DFT results

| compound | space group | case | method | remark | result |
|---|---|---|---|---|---|
| Mo (110), bare | - | reaction Mo(C6H6)2 → C12H11Mo* + H* (by C-H scission) at a full inhibitor layer of aniline (bound by aniline → C6H6N* + ½ H2; 2.6 per nm²), less one molecule per cell,, slab cell with a surface area of 1.54 nm² | r2SCAN+rVV10 | not checked against measurements | E_a from the adsorbed state 0.53 eV |
| Ti(N(CH3)2)2(NH3)Cp adsorbed on N/Ti-terminated TiN(100) | - | - | r2SCAN+rVV10//rev-vdW-DF2 | the same calculation in rev-vdW-DF2 missed its lab check | formation energy referenced to solid Ti and gas-phase CH₄, NH₃ and H₂ 6.61 eV |
| reaction [Zn(H₂O)₆]²⁺ + C₃H₃N₂⁻ ⇌ [Zn(C₃H₄N₂)(OH)(H₂O)₃]⁺ + 2 H₂O in aqueous solution | - | ligand, in any protonation state: pyrazole | LC-ωPBE-D3(BJ)/SMD//B3LYP-D4 with no outer waters | the same calculation in ωB97M-V/SMD missed its lab check; the method's mean absolute error on like measurements is 8.8 log units | lg K for complex formation at 25 °C 16.6 |
| the reaction Ru(C2H5)Cp(CO)* → RuCp(CO)* + C2H5* on Ru(10-11) | - | - | r2SCAN+rVV10//rev-vdW-DF2 | the same calculation in rev-vdW-DF2 missed its lab check; a bond is so stretched that an adsorbate may be little more than its pieces; the barrier may be far too high, as the path may not begin at the reactant's lowest pose; the path may not begin at the reactant's pose | barrier height from the adsorbed reactant to the transition state 1.05 eV |
| amorphous SiO₂ film surface with an areal OH density of 4.1/nm² | - | (benzene)(1,3-cyclohexadiene)ruthenium adsorbed on a full inhibitor layer of acetic acid (bound by AcOH + OH* → C2H3O2* + H2O; 3.4 per nm²), less one molecule per cell,, slab cell with a surface area of 1.45 nm² | r2SCAN+rVV10 | not checked against measurements; one patch of a glass that a learned potential made; the slab has a lower form | E_ads of the molecule (negative = bound) -0.74 eV |
| one K adatom on free-standing monolayer h-BN with a four-atom hole (one N and its three neighbours) whose 6 rim atoms each carry one H | - | at the highest point of the minimum-energy path through the sheet | r2SCAN+rVV10 | - | r_min(K–B) 3.02 angstrom; sheet deformation energy 1.19 eV |
| dissociative electron attachment to gas-phase WCl₅(NCO) producing WCl₅⁻ and NCO | - | - | B2GP-PLYP-D3(BJ)//ωB97X-D3(BJ) | not checked against measurements | thermodynamic energy threshold E_thr at 0 K -0.29 eV |
| one extra H2O molecule (intact or dissociated into two OH groups) in amorphous In-Ga-Zn-O (In:Ga:Zn = 2:1:1) | - | at a site beside a void where it rests at charge 0 as two hydroxyls, with O bonded to Zn at 2.06 Å, In at 2.11 Å, and O bonded to Ga at 1.85 Å, Zn at 2.04 Å, Fermi level at the conduction band minimum, against water vapour | r²SCAN | a learned potential made the glass; not checked against measurements, and a related check on crystals missed; without dispersion; one site in one model | defect formation energy, q = 0 -1.35 eV |
| diffusion of the Rh vacancy along the coincidence interface of RhAl(110) with O-terminated α-quartz SiO2(0001) | - | matched at 10:6 surface cells, rotated by 0°, SiO2 strained by 0.9% and -1.1% | r²SCAN | this method missed its lab check; an idealized interface; metastable, as the host can rebuild around the defect | segregation energy relative to the same defect in bulk RhAl (negative = favourable) -1.70 eV |
| vacancy-compensated Zn-doped wurtzite GaN (Zn on 12.5% of cation sites, vacancies on 4.17% of N sites) | - | zero external stress, single Ga₄₂Zn₆N₄₆ SQS cell, concerted ferroelectric switching via layered hexagonal geometry | r2SCAN+rVV10 | - | transition-state volume per cation 22.32 Å3; c/a (TS) 1.394; theoretical E_g (at the transition state) 0.6 eV |
| hexagonal SiC | P6₃mc | single Shockley stacking fault (1SSF) (2,4) on the (0001) plane, 6H polytype, Zhdanov stacking sequence running towards the silicon face, periodically repeated at 45 Å intervals | r²SCAN | not checked against measurements | theoretical band gap reduction 0.169 eV; ΔE_v relative to the perfect crystal 0.011 eV; ΔE_c relative to the perfect crystal (positive = higher in energy) -0.158 eV |
| SrIrP | P213 | r2SCAN structure | r2SCAN + spin-orbit coupling + Boltzmann transport with a constant mean free path | the same calculation in r2SCAN missed its lab check | low-field ordinary Hall constant at 295 K (positive if hole-like) 9.60 ×10⁻¹⁰ m³/C |
| hydroxyl-covered MgO(111) with a starting bridging OH coverage of 13.1 nm⁻², after ligand exchange of 1.1 OH per nm² for Cl | - | reaction OH(surface) + HCl(g) → Cl(surface) + H2O(g), A = 0.92 nm² per surface cell | RPBE//r2SCAN+rVV10 | not checked against measurements | average reaction energy from zero to this coverage -0.29 eV |
| reaction CH₃CHF(g) → CH₃CF(g) + H(g) | - | parent molecule: 1-fluoroethyl radical | r2SCAN-D4//ωB97X-D3(BJ) | not checked against measurements | bond dissociation energy (BDE) at 0 K 4.00 eV |
| gaseous CoBr(CO) | - | name: bromo(carbonyl)cobalt | ωB97X-D3(BJ) | - | zero-point energy correction 0.235 eV; ω_min (harmonic) 52 1/cm; harmonic wavenumber of the highest-frequency mode 2200 1/cm |
| Pca2_1 ZrO₂:(Gd,Ge) with 12.5% Gd and 6.25% Ge on the cation sublattice and 3.12% charge-compensating V_O on the O sublattice | - | zero pressure, one Zr₂₆Gd₄Ge₂O₆₂ SQS | GGA-PBEsol | not checked against measurements; the polar phase is strongly distorted; 4f levels left out | theoretical E_g (counting any defect levels) 3.7 eV |
| adsorbed AlCl₃ on bare amorphous Al₂O₃ | - | 0.90 intact molecules per nm² | r2SCAN+rVV10 | partly dissociated, with a bond stretched by over 18%; one small patch, and a learned potential made the glass; a bond of the surface opens | net atoms-in-molecules (Bader) charge on the adsorbate 0.02 e; adsorption-induced vacuum level shift 0.24 eV |
| c-Si | - | Mn on a lattice site (Mn_Si), net magnetization 4 μB (q = -1), 5 μB (q = -2) | HSE | such energies were too low in their lab check | E_em for electron capture at q = -1 (vertical, if radiative) 0.05 eV; vertical excitation energy from the defect level to the CBM, initial charge state -2 0.25 eV; vertical transition energy for radiative hole capture, initial charge state -2 0.89 eV; vertical hole photoionization energy of the defect in charge state -1 1.09 eV |
| aqueous equilibrium [AuCl2]⁻ + Cl⁻ ⇌ [AuCl3]²⁻ | - | - | ωB97M-V/C-PCM//B3LYP-D4 with no outer waters | the same calculation in ωB97M-V/SMD missed its lab check | lg K for complex formation at 25 °C -9.8 |
| reaction Mo((CH3)3CN)2(NH)* → Mo((CH3)3CN)2* + NH* on Mo/N-terminated β-Mo2N(001) | - | - | harmonic transition-state theory on rev-vdW-DF2 | this method missed its lab check on barriers | log10 of the forward rate constant in s⁻¹ at 200 °C 1.9; log10 of the forward rate constant in s⁻¹ at 300 °C 3.9; log10 of the forward rate constant in s⁻¹ at 400 °C 5.3 |
| cyclo[CCCHCHCHCH] adsorbed on RuSi(110) (CsCl structure) with mixed Ru/Si termination | - | - | optB88-vdW//rev-vdW-DF2 | the same calculation in rev-vdW-DF2 missed its lab check | E_f (vs. CH₄(g), H₂(g)) 6.91 eV |
| zinc-containing Σ = 5 (001) twist boundary in face-centred cubic Cu | - | segregant areal density 1.56 nm^-2 | RPBE | the same calculation in r2SCAN missed its lab check | E_seg at the most stable site (reference: most stable site in bulk Cu, negative = bound) -0.11 eV |
| intermediate in the aqueous oxidation of the Si-Si bond of SiH2(OH)-SiH2PH2 (a cluster model of phosphorus-doped silicon) by HO2⁻ | - | 3 further explicit waters, etchant at 1 mol/L, multistep oxidation; at this point: adduct | ωB97M-V/SMD//B3LYP-D4 | - | bond order (Wiberg) of the Si–Si linkage to the departing fragment 0.88; IAO charge on the central Si atom 0.88 e; IAO partial charge of the leaving silicon atom 0.28 e |
| reaction Co(PF₃)₃⁺(g) → Co(PF₃)₂⁺(g) + PF₃(g) | - | - | ωB97M-V//ωB97X-D3(BJ) | not checked against measurements | dissociation energy (T = 0 K) 0.80 eV |
| hydroxylated m-ZrO₂(1̄11) with 4.5 × 10¹⁴ bridging OH/cm² | - | butanal adsorbed, slab cell with a surface area of 1.33 nm² | optB88-vdW//r2SCAN+rVV10 | not checked against measurements; includes a rearrangement of the surface | E_ads of the molecule (negative = bound) -1.23 eV |
| gas-phase ion-pair formation e⁻ + SnH3(OMe) → SnH2(OMe)⁺ + H⁻ + e⁻ | - | - | CCSD(T)//ωB97X-D3(BJ) | not checked against measurements | thermodynamic energy threshold E_thr at 0 K 9.73 eV |
| amorphous HfO2 with 6.7 OH per nm² | - | reaction O-[C4H12NSi]* + HfCp(NMe2)3 → O-Hf(C5H5)(NMe2)2* + [C4H12NSi]NMe2 (HfCp(NMe2)3 = (cyclopentadienyl)tris(dimethylamido)hafnium) at a full inhibitor layer of bis(dimethylamino)dimethylsilane (bound by SiMe2(NMe2)2 + H* → SiC4H12N* + C2H7N; 1.7 per nm²), less one molecule per cell,, 1.19 nm² cell | r2SCAN+rVV10 | not checked against measurements; from a constrained structure, not a true saddle; one patch of a glass that a learned potential made | apparent activation energy relative to the separated reactants 0.53 eV; E_a from the adsorbed state 1.96 eV |
| F interstitial in amorphous In-Ga-Zn-O (In:Ga:Zn = 3:1:1) | - | site occupied as fluoride at defect charge -1, In cations 2.23, 2.34 and 2.53 Å from F, electron chemical potential at the CBM, ½F₂ reference state | DD-PBE0 | a learned potential made the glass; not checked against measurements; one site in one model | defect formation energy, q = -1 -3.26 eV |
| wurtzite ZnO doped with 8.33% Ca on the cation sites | - | (0001) film, equibiaxial strain +2%, one SQS realization, cell contents Zn₄₄Ca₄O₄₈ | r2SCAN+rVV10 | - | effective coordination number of zinc 4.0; mean bond length at Zn sites 1.984 angstrom; effective coordination number of calcium 4.2; mean bond length at Ca sites 2.225 angstrom; effective coordination number of oxygen 3.9; mean bond length at O sites 1.993 angstrom |
| amorphous In-Ga-Zn-O (In:Ga:Zn = 2:3:1) | - | Zn atom (bonded to 6 O; 3.32 Å from the defect) at interstitial H (charge -1; as H on metal; nearest metals Zn at 1.6 Å, Ga at 2.6 Å, Ga at 2.7 Å, Ga at 3.1 Å and Ga at 3.1 Å) | r²SCAN | not checked against measurements; a learned potential made the glass; usually not the lowest form at this charge; without the cell's charged background, about 0.2 eV higher per unit of positive charge; with the core hole its sign may differ | initial-state Zn 1s core-level binding energy shift relative to the Zn average in the defect-free film -0.89 eV; ΔE_B(Zn 1s, initial state) with respect to the same site in the defect-free cell -0.02 eV |
| CaCu4Al8 | I4/mmm | - | r²SCAN | - | a 8.774 angstrom; unit cell dimension c 5.098 angstrom |
| gas-phase reaction Si(NMe2)4 + H2S → Si(NMe2)3(SH) + HNMe2 | - | - | ωB97M(2)//PBE0-D3(BJ) | not checked against measurements | ΔH_298K for the reaction 4.8 kJ mol⁻¹ |